Simulation summary

When SrZn2N2 (#164) is calculated with DFT (r2SCAN), the field gradient Vzz (Sr) is -6.56 ×10²¹ V/m², the field gradient's asymmetry (Sr) is 0.00, the quadrupole coupling size (Sr) is 48.4 MHz, the highest NQR line (Sr) is 8.07 MHz, the field gradient Vzz (Zn) is 2.47 ×10²¹ V/m² and the field gradient's asymmetry (Zn) is 0.00.
We ran r²SCAN+rVV10 on KRaAsS4 (#11) and found that its field gradient Vzz (K) is 0.96 ×10²¹ V/m², its field gradient's asymmetry (K) is 0.81, its quadrupole coupling size (K) is 1.40 MHz, its highest NQR line (K) is 0.775 MHz, its field gradient Vzz (Ra) is -13.1 ×10²¹ V/m² and its field gradient's asymmetry (Ra) is 0.25.
We ran r²SCAN+rVV10 on PbGaO2Cl (#11) and found that its field gradient Vzz (Cl) is 14.5 ×10²¹ V/m², its field gradient's asymmetry (Cl) is 0.08, its quadrupole coupling size (Cl) is 28.7 MHz and its highest NQR line (Cl) is 14.4 MHz.
When GdBiCu2O2S2 (#99) is calculated with DFT (r2SCAN), the field gradient Vzz (O) is -4.54 ×10²¹ V/m², the field gradient's asymmetry (O) is 0.62, the quadrupole coupling size (O) is 2.81 MHz and the highest NQR line (O) is 0.791 MHz.
When BiMgPtO6 (#102) is calculated with DFT (r2SCAN), the field gradient Vzz (Bi) is 19.2 ×10²¹ V/m², the field gradient's asymmetry (Bi) is 0.24, the quadrupole coupling size (Bi) is 196 MHz, the highest NQR line (Bi) is 32.5 MHz, the field gradient Vzz (Mg) is 0.78 ×10²¹ V/m² and the field gradient's asymmetry (Mg) is 0.12.
We ran DFT (r2SCAN) on Hf3Zn3N (#227) and found that its field gradient Vzz (Hf) is -15.3 ×10²¹ V/m², its field gradient's asymmetry (Hf) is 0.35, its quadrupole coupling size (Hf) is 1244 MHz, its highest NQR line (Hf) is 263 MHz, its field gradient Vzz (N) is -0.67 ×10²¹ V/m² and its field gradient's asymmetry (N) is 0.00.
When NiRu3Al4 (Pmmm) is calculated with DFT (r2SCAN), the field gradient Vzz (Ni) is 1.74 ×10²¹ V/m², the field gradient's asymmetry (Ni) is 0.76, the quadrupole coupling size (Ni) is 6.81 MHz and the highest NQR line (Ni) is 3.71 MHz.
We ran DFT (r2SCAN) on Mn2CrGa (#123) and found that its field gradient Vzz (Mn) is -1.59 ×10²¹ V/m², its field gradient's asymmetry (Mn) is 0.00, its quadrupole coupling size (Mn) is 12.7 MHz, its highest NQR line (Mn) is 3.80 MHz, its field gradient Vzz (Cr) is -0.58 ×10²¹ V/m² and its field gradient's asymmetry (Cr) is 0.00.